DFT results

[LDA] Sc3InN4 (Cmmm): calculated widest DOS gap near the Fermi level EF = 0.642 eV, calculated HOMO-LUMO energy gap ΔEHL = 0.642 eV
[HSE06] WMoO6 (#85), N incorporated on the O sublattice (N_O) (next to 1 Mo), substitution level 1/24 (remark: doubtful: the cells may differ in a second way, such as a distortion that only some of them made, so their differences needn't come from the stated change): calculated widest DOS gap near the Fermi level EF = 0.481 eV, calculated HOMO-LUMO energy gap ΔEHL = 0.469 eV, net μ_spin per cell = 1 μ_B, largest atomic spin magnetic moment = 0.445 μ_B
[HSE06@PBE] InAl2N3 (#36): calculated widest DOS gap near the Fermi level EF = 2.704 eV, calculated HOMO-LUMO energy gap ΔEHL = 2.704 eV
[PBE0@PBE] zinc metasilicate (#44): calculated widest DOS gap near the Fermi level EF = 5.240 eV, calculated HOMO-LUMO energy gap ΔEHL = 5.240 eV